Relaxed structures from a DFT study of CH3CHI adsorbed on Rh(111) precovered with 1.9 (MeCp) per nm²

They can include metastable forms and reference structures, such as a clean host or a free molecule. Learned potentials proposed many of the starting structures, and made any amorphous part.

A slab (C20H25IRh100), relaxed in rev-vdW-DF2 with the first 50 atoms held:
146
Lattice="13.4753 0 0 -6.7377 11.67 0 0 0 25" pbc="T T F"
Rh 0 1.556 6
Rh 2.695 1.556 6
Rh 5.39 1.556 6
Rh 8.085 1.556 6
Rh 10.78 1.556 6
Rh -1.347 3.89 6
Rh 1.348 3.89 6
Rh 4.043 3.89 6
Rh 6.738 3.89 6
Rh 9.433 3.89 6
Rh -2.695 6.224 6
Rh 0 6.224 6
Rh 2.695 6.224 6
Rh 5.39 6.224 6
Rh 8.085 6.224 6
Rh -4.043 8.558 6
Rh -1.347 8.558 6
Rh 1.348 8.558 6
Rh 4.043 8.558 6
Rh 6.738 8.558 6
Rh -5.39 10.892 6
Rh -2.695 10.892 6
Rh 0 10.892 6
Rh 2.695 10.892 6
Rh 5.39 10.892 6
Rh 1.348 0.778 8.2
Rh 4.043 0.778 8.2
Rh 6.738 0.778 8.2
Rh 9.433 0.778 8.2
Rh 12.128 0.778 8.2
Rh 0 3.112 8.2
Rh 2.695 3.112 8.2
Rh 5.39 3.112 8.2
Rh 8.085 3.112 8.2
Rh 10.78 3.112 8.2
Rh -1.347 5.446 8.2
Rh 1.348 5.446 8.2
Rh 4.043 5.446 8.2
Rh 6.738 5.446 8.2
Rh 9.433 5.446 8.2
Rh -2.695 7.78 8.2
Rh 0 7.78 8.2
Rh 2.695 7.78 8.2
Rh 5.39 7.78 8.2
Rh 8.085 7.78 8.2
Rh -4.043 10.114 8.2
Rh -1.347 10.114 8.2
Rh 1.348 10.114 8.2
Rh 4.043 10.114 8.2
Rh 6.738 10.114 8.2
Rh 13.471 0.001 10.348
Rh -2.69 9.345 10.347
Rh 2.696 0.011 10.367
Rh 5.391 0.002 10.367
Rh -1.349 2.349 10.377
Rh 1.362 2.334 10.365
Rh 4.04 2.336 10.373
Rh 6.731 2.325 10.358
Rh 9.428 2.346 10.372
Rh -2.693 4.663 10.372
Rh -0.004 4.656 10.388
Rh 2.706 4.667 10.379
Rh 5.373 4.666 10.399
Rh 8.089 4.66 10.364
Rh -4.038 7 10.361
Rh -1.353 6.994 10.357
Rh 1.342 7.015 10.399
Rh 4.043 7.002 10.358
Rh 6.739 7 10.371
Rh 0.006 9.329 10.373
Rh 2.694 9.337 10.405
Rh 5.391 9.329 10.362
Rh 8.069 9.319 10.383
Rh 1.345 11.662 10.362
Rh 4.022 11.665 10.382
Rh -0.001 1.55 12.506
Rh 10.785 1.529 12.503
Rh 8.072 1.566 12.507
Rh 1.333 3.893 12.512
Rh 6.75 3.882 12.497
Rh 0.014 6.221 12.515
Rh 2.684 6.214 12.528
Rh 8.08 6.195 12.483
Rh -1.388 8.546 12.504
Rh 4.048 8.565 12.52
Rh -5.41 10.937 12.511
Rh -2.701 10.868 12.49
Rh 5.405 10.914 12.513
Rh 5.398 1.552 12.578
Rh -2.683 6.223 12.584
Rh 5.39 6.188 12.55
Rh -4.024 8.572 12.598
Rh -0.022 10.883 12.56
Rh 2.685 1.547 12.684
Rh 9.42 3.871 12.692
Rh 2.699 10.906 12.709
Rh -1.344 3.873 12.758
Rh 4.055 3.89 12.772
Rh 1.329 8.54 12.755
Rh 6.832 8.589 12.779
C 8.319 8.543 14.242
C 4.904 1.755 14.614
C -2.717 5.705 14.628
C 0.371 10.665 14.614
C 3.551 1.165 14.655
C 2.586 2.228 14.73
C 9.958 3.472 14.731
C -1.565 4.78 14.735
C 9.555 4.851 14.666
H 8.342 7.55 14.737
C 1.713 11.277 14.67
C 4.731 3.218 14.779
C 11.44 3.421 14.805
C 3.321 3.509 14.786
I 5.219 7.648 14.803
C 1.973 8.943 14.785
C 0.566 9.206 14.757
C 2.697 10.234 14.751
H -5.284 10.648 14.868
H 3.372 0.147 15.006
H 8.611 0.629 15.021
H 8.59 5.221 15.02
H -1.468 8.504 15.008
H 1.582 2.114 15.134
H 6.78 3.836 15.066
H -0.6 5.092 15.14
H 5.716 1.287 15.183
H 11.872 1.326 15.189
H 9.346 2.681 15.171
H 2.889 4.41 15.227
H -2.713 6.654 15.174
H 2.398 8.047 15.236
H 3.692 10.356 15.182
H -0.467 11.122 15.15
C -5.138 9.632 15.289
H -0.209 7.297 15.408
C 5.788 3.964 15.538
C -0.463 8.365 15.451
C 12.112 2.326 15.585
H -0.272 2.444 15.573
H 5.579 5.035 15.615
H -4.171 9.625 15.829
H 7.536 9.472 16.034
H -0.526 8.67 16.514
H 11.778 2.369 16.639
H 5.853 3.542 16.56

A slab (C20H25IRh100), relaxed in rev-vdW-DF2 with the first 50 atoms held:
146
Lattice="13.4753 0 0 -6.7377 11.67 0 0 0 25" pbc="T T F"
Rh 0 1.556 6
Rh 2.695 1.556 6
Rh 5.39 1.556 6
Rh 8.085 1.556 6
Rh 10.78 1.556 6
Rh -1.347 3.89 6
Rh 1.348 3.89 6
Rh 4.043 3.89 6
Rh 6.738 3.89 6
Rh 9.433 3.89 6
Rh -2.695 6.224 6
Rh 0 6.224 6
Rh 2.695 6.224 6
Rh 5.39 6.224 6
Rh 8.085 6.224 6
Rh -4.043 8.558 6
Rh -1.347 8.558 6
Rh 1.348 8.558 6
Rh 4.043 8.558 6
Rh 6.738 8.558 6
Rh -5.39 10.892 6
Rh -2.695 10.892 6
Rh 0 10.892 6
Rh 2.695 10.892 6
Rh 5.39 10.892 6
Rh 1.348 0.778 8.2
Rh 4.043 0.778 8.2
Rh 6.738 0.778 8.2
Rh 9.433 0.778 8.2
Rh 12.128 0.778 8.2
Rh 0 3.112 8.2
Rh 2.695 3.112 8.2
Rh 5.39 3.112 8.2
Rh 8.085 3.112 8.2
Rh 10.78 3.112 8.2
Rh -1.347 5.446 8.2
Rh 1.348 5.446 8.2
Rh 4.043 5.446 8.2
Rh 6.738 5.446 8.2
Rh 9.433 5.446 8.2
Rh -2.695 7.78 8.2
Rh 0 7.78 8.2
Rh 2.695 7.78 8.2
Rh 5.39 7.78 8.2
Rh 8.085 7.78 8.2
Rh -4.043 10.114 8.2
Rh -1.347 10.114 8.2
Rh 1.348 10.114 8.2
Rh 4.043 10.114 8.2
Rh 6.738 10.114 8.2
Rh 13.471 0.001 10.348
Rh -2.69 9.345 10.348
Rh 2.696 0.01 10.367
Rh 5.391 0.002 10.367
Rh -1.349 2.349 10.377
Rh 1.363 2.333 10.366
Rh 4.04 2.336 10.373
Rh 6.731 2.325 10.358
Rh 9.428 2.346 10.372
Rh -2.693 4.663 10.372
Rh -0.004 4.656 10.388
Rh 2.706 4.667 10.379
Rh 5.373 4.666 10.399
Rh 8.089 4.66 10.364
Rh -4.038 7 10.361
Rh -1.353 6.994 10.357
Rh 1.342 7.014 10.399
Rh 4.043 7.002 10.358
Rh 6.739 7 10.371
Rh 0.006 9.329 10.373
Rh 2.694 9.336 10.405
Rh 5.391 9.328 10.362
Rh 8.069 9.319 10.383
Rh 1.345 11.661 10.362
Rh 4.022 11.665 10.382
Rh -0.001 1.55 12.506
Rh 10.785 1.53 12.503
Rh 8.072 1.566 12.507
Rh 1.334 3.893 12.512
Rh 6.75 3.882 12.497
Rh 0.014 6.221 12.515
Rh 2.684 6.213 12.528
Rh 8.081 6.195 12.483
Rh -1.388 8.546 12.504
Rh 4.048 8.565 12.52
Rh -5.41 10.937 12.51
Rh -2.7 10.868 12.49
Rh 5.405 10.914 12.512
Rh 5.399 1.552 12.578
Rh -2.684 6.223 12.584
Rh 5.39 6.188 12.55
Rh -4.024 8.572 12.598
Rh -0.021 10.883 12.56
Rh 2.686 1.546 12.683
Rh 9.42 3.871 12.693
Rh 2.699 10.906 12.709
Rh -1.343 3.873 12.757
Rh 4.055 3.89 12.773
Rh 1.329 8.539 12.755
Rh 6.832 8.589 12.778
C 8.318 8.546 14.242
C 4.91 1.756 14.614
C -2.719 5.705 14.627
C 0.372 10.665 14.614
C 3.56 1.16 14.654
C 2.59 2.22 14.73
C 9.964 3.468 14.731
C -1.565 4.784 14.734
C 9.555 4.846 14.667
H 8.342 7.554 14.739
C 1.716 11.276 14.671
C 4.732 3.219 14.78
C 11.446 3.423 14.804
C 3.321 3.503 14.787
I 5.22 7.65 14.803
C 1.974 8.942 14.785
C 0.568 9.206 14.757
C 2.699 10.233 14.751
H -5.284 10.653 14.864
H 3.385 0.142 15.003
H 8.614 0.627 15.022
H 8.59 5.212 15.022
H -1.467 8.503 15.008
H 1.587 2.1 15.136
H 6.78 3.827 15.084
H -0.6 5.1 15.138
H 5.724 1.291 15.182
H 11.904 1.331 15.183
H 9.356 2.674 15.171
H 2.884 4.403 15.227
H -2.719 6.653 15.174
H 2.398 8.045 15.236
H 3.693 10.354 15.182
H -0.465 11.123 15.151
C -5.141 9.638 15.287
H -0.208 7.297 15.409
C 5.784 3.967 15.543
C -0.462 8.364 15.451
C 12.126 2.334 15.586
H -0.26 2.467 15.584
H 5.582 5.041 15.604
H -4.176 9.63 15.83
H 7.53 9.48 16.03
H -0.525 8.67 16.513
H 11.781 2.366 16.637
H 5.833 3.559 16.57

A slab (C20H25IRh100), relaxed in rev-vdW-DF2 with the first 50 atoms held:
146
Lattice="13.4753 0 0 -6.7377 11.67 0 0 0 25" pbc="T T F"
Rh 0 1.556 6
Rh 2.695 1.556 6
Rh 5.39 1.556 6
Rh 8.085 1.556 6
Rh 10.78 1.556 6
Rh -1.347 3.89 6
Rh 1.348 3.89 6
Rh 4.043 3.89 6
Rh 6.738 3.89 6
Rh 9.433 3.89 6
Rh -2.695 6.224 6
Rh 0 6.224 6
Rh 2.695 6.224 6
Rh 5.39 6.224 6
Rh 8.085 6.224 6
Rh -4.043 8.558 6
Rh -1.347 8.558 6
Rh 1.348 8.558 6
Rh 4.043 8.558 6
Rh 6.738 8.558 6
Rh -5.39 10.892 6
Rh -2.695 10.892 6
Rh 0 10.892 6
Rh 2.695 10.892 6
Rh 5.39 10.892 6
Rh 1.348 0.778 8.2
Rh 4.043 0.778 8.2
Rh 6.738 0.778 8.2
Rh 9.433 0.778 8.2
Rh 12.128 0.778 8.2
Rh 0 3.112 8.2
Rh 2.695 3.112 8.2
Rh 5.39 3.112 8.2
Rh 8.085 3.112 8.2
Rh 10.78 3.112 8.2
Rh -1.347 5.446 8.2
Rh 1.348 5.446 8.2
Rh 4.043 5.446 8.2
Rh 6.738 5.446 8.2
Rh 9.433 5.446 8.2
Rh -2.695 7.78 8.2
Rh 0 7.78 8.2
Rh 2.695 7.78 8.2
Rh 5.39 7.78 8.2
Rh 8.085 7.78 8.2
Rh -4.043 10.114 8.2
Rh -1.347 10.114 8.2
Rh 1.348 10.114 8.2
Rh 4.043 10.114 8.2
Rh 6.738 10.114 8.2
Rh 2.697 0.004 10.348
Rh 9.428 6.992 10.338
Rh -2.687 9.331 10.349
Rh 8.078 9.34 10.347
Rh 5.4 0.006 10.359
Rh 10.778 0.007 10.399
Rh 13.454 0.008 10.391
Rh 1.329 2.334 10.366
Rh 6.737 2.345 10.367
Rh 9.437 2.322 10.36
Rh 12.124 2.334 10.376
Rh 4.037 2.353 10.373
Rh -2.682 4.66 10.362
Rh -0.003 4.678 10.375
Rh 2.704 4.663 10.388
Rh 5.391 4.666 10.372
Rh 8.081 4.652 10.379
Rh -1.339 7.013 10.359
Rh 1.358 7.02 10.389
Rh 4.048 7.01 10.39
Rh 6.726 6.993 10.371
Rh 0.009 9.331 10.376
Rh 2.691 9.322 10.413
Rh 5.397 9.329 10.38
Rh 1.35 11.658 10.362
Rh 2.67 1.546 12.511
Rh 5.38 1.533 12.498
Rh 8.072 1.536 12.503
Rh 1.36 3.895 12.515
Rh 9.423 3.887 12.504
Rh -2.707 6.232 12.494
Rh 0.003 6.228 12.507
Rh 2.673 6.235 12.526
Rh 8.125 6.215 12.499
Rh -4.034 8.546 12.478
Rh -5.37 10.914 12.504
Rh -2.729 10.909 12.491
Rh 2.676 10.908 12.52
Rh 5.374 6.202 12.588
Rh 4.047 8.531 12.604
Rh 6.83 8.538 12.604
Rh -1.387 8.553 12.643
Rh -0.021 10.908 12.605
Rh 5.405 10.87 12.577
Rh -0.01 1.548 12.669
Rh 10.756 1.56 12.694
Rh -1.323 3.93 12.66
Rh 4.023 3.856 12.743
Rh 6.753 3.877 12.686
Rh 1.331 8.582 12.85
C 5.343 5.639 14.623
C 7.118 8.484 14.602
C -1.45 9.458 14.617
C -0.272 10.35 14.621
C 11.41 1.478 14.71
C -0.632 1.894 14.698
C 10.565 2.642 14.676
C -0.676 3.379 14.667
C 6.203 3.428 14.719
C -2.044 3.831 14.676
C 4.217 4.688 14.726
C 6.573 4.816 14.667
C -1.004 8.09 14.698
C 4.724 3.342 14.786
C 0.468 8.1 14.804
C 0.904 9.472 14.85
I 5.099 9.489 14.926
H -2.438 9.803 14.931
H 0.161 3.978 15.037
H -2.384 4.799 15.048
H 7.531 5.207 15.018
H -5.123 10.249 15.005
H 6.83 2.635 15.136
H 9.54 2.659 15.053
H 3.251 4.983 15.143
H -1.611 7.261 15.066
H 6.92 7.504 15.051
H 11.107 0.549 15.194
H 4.309 1.238 15.154
H 5.274 6.568 15.199
H -0.325 11.294 15.179
H 1.016 7.286 15.286
H -4.352 8.668 15.263
C -5.3 9.227 15.382
H 2.468 10.862 15.424
H 1.334 1.454 15.515
H 2.971 2.35 15.527
C 4.061 2.235 15.553
H 0.162 0.138 15.675
C 0.279 1.228 15.706
C 1.946 9.969 15.804
H 2.676 9.189 16.048
H 7.948 9.271 16.464
H 4.387 2.275 16.61
H 0.027 1.57 16.729
H 1.442 10.259 16.745
